Simulation summary

compound	symmetry	system	method	result
monoclinic Sr<sub>2</sub>V<sub>2</sub>O<sub>7</sub> (strontium pyrovanadate)	C2/m	temperature: 300 K	r2SCAN	four-phonon percentage of the total scattering rate of heat-carrying phonons 10; coherence contribution to lattice thermal conductivity in percent 11
orthorhombic Na<sub>3</sub>B<sub>3</sub>O<sub>5</sub>(OH)<sub>2</sub>	Pnma	temperature: 300 K	r2SCAN	four-phonon percentage of the total scattering rate of heat-carrying phonons 10; coherence contribution to lattice thermal conductivity in percent 21
orthorhombic Cs<sub>2</sub>LiNd(BO<sub>3</sub>)<sub>2</sub>	Pbcm	temperature: 300 K	r2SCAN	four-phonon percentage of the total scattering rate of heat-carrying phonons 12; coherence contribution to lattice thermal conductivity in percent 26
monoclinic Zr(SeO<sub>3</sub>)<sub>2</sub> (zirconium selenite)	P2<sub>1</sub>/c	temperature: 300 K	r2SCAN	four-phonon percentage of the total scattering rate of heat-carrying phonons 13; coherence contribution to lattice thermal conductivity in percent 25
rhombohedral CuHPO<sub>4</sub> (copper(II) hydrogen phosphate)	R-3	temperature: 300 K	r2SCAN	four-phonon percentage of the total scattering rate of heat-carrying phonons 3; coherence contribution to lattice thermal conductivity in percent 10
orthorhombic Cu<sub>3</sub>VO<sub>6</sub>	Cmc2<sub>1</sub>	temperature: 300 K	r2SCAN	four-phonon percentage of the total scattering rate of heat-carrying phonons 24; coherence contribution to lattice thermal conductivity in percent 18
TiGeO4	P21/c	at 300 K	r2SCAN	four-phonon percentage of the total scattering rate of heat-carrying phonons 15; coherence contribution to lattice thermal conductivity in percent 16
K3Co2F7	C2	at 300 K	r2SCAN+U	four-phonon percentage of the total scattering rate of heat-carrying phonons 20; coherence contribution to lattice thermal conductivity in percent 24
trigonal Ca<sub>2</sub>Mg(CO<sub>3</sub>)<sub>3</sub>	P31c	temperature: 300 K	r2SCAN	four-phonon percentage of the total scattering rate of heat-carrying phonons 11; coherence contribution to lattice thermal conductivity in percent 22
monoclinic Cu<sub>2</sub>CoF<sub>6</sub>	Cc	temperature: 300 K	r2SCAN+U	four-phonon percentage of the total scattering rate of heat-carrying phonons 30; coherence contribution to lattice thermal conductivity in percent 42
hexagonal RbZnBe<sub>3</sub>F<sub>9</sub>	P-6c2	temperature: 300 K	r2SCAN	four-phonon percentage of the total scattering rate of heat-carrying phonons 11; coherence contribution to lattice thermal conductivity in percent 37
rhombohedral Sn<sub>3</sub>W(PO<sub>4</sub>)<sub>6</sub>	R3	temperature: 300 K	r2SCAN	four-phonon percentage of the total scattering rate of heat-carrying phonons 14; coherence contribution to lattice thermal conductivity in percent 34
K3Ho(PO4)2	P21/m	at 300 K	r2SCAN	four-phonon percentage of the total scattering rate of heat-carrying phonons 10
rhombohedral AgBS<sub>2</sub>	R3c	temperature: 300 K	r2SCAN	four-phonon percentage of the total scattering rate of heat-carrying phonons 21; coherence contribution to lattice thermal conductivity in percent 37
cubic Cs<sub>2</sub>B<sub>12</sub>H<sub>12</sub> (cesium dodecahydro-closo-dodecaborate)	Fm-3	temperature: 300 K	r2SCAN	four-phonon percentage of the total scattering rate of heat-carrying phonons 19; coherence contribution to lattice thermal conductivity in percent 5
Zn4B6O12Te	I-43m	at 300 K	r2SCAN	four-phonon percentage of the total scattering rate of heat-carrying phonons 4; coherence contribution to lattice thermal conductivity in percent 3
orthorhombic La(CO<sub>3</sub>)(OH) (lanthanum carbonate hydroxide)	P2<sub>1</sub>2<sub>1</sub>2<sub>1</sub>	temperature: 300 K	r2SCAN	four-phonon percentage of the total scattering rate of heat-carrying phonons 8; coherence contribution to lattice thermal conductivity in percent 13
CsPO2S	P-1	at 300 K	r2SCAN+rVV10	four-phonon percentage of the total scattering rate of heat-carrying phonons 13; coherence contribution to lattice thermal conductivity in percent 27
Mn4P6N12S	I-43m	at 600 K	r2SCAN	four-phonon percentage of the total scattering rate of heat-carrying phonons 8
SrTi4(AsO4)6	R-3	at 300 K	r2SCAN	four-phonon percentage of the total scattering rate of heat-carrying phonons 14; coherence contribution to lattice thermal conductivity in percent 46
monoclinic CaSn<sub>5</sub>Te<sub>6</sub>	C2/m	temperature: 300 K	r2SCAN+rVV10	four-phonon percentage of the total scattering rate of heat-carrying phonons 26
olivine LFP	-	temperature: 300 K	r2SCAN+U	four-phonon percentage of the total scattering rate of heat-carrying phonons 9
triclinic BaCuO<sub>2</sub>(O<sub>2</sub>)	P-1	temperature: 300 K	r2SCAN	four-phonon percentage of the total scattering rate of heat-carrying phonons 9; coherence contribution to lattice thermal conductivity in percent 6
Yb3Ga5O12	Ia-3d	at 300 K	r2SCAN	four-phonon percentage of the total scattering rate of heat-carrying phonons 3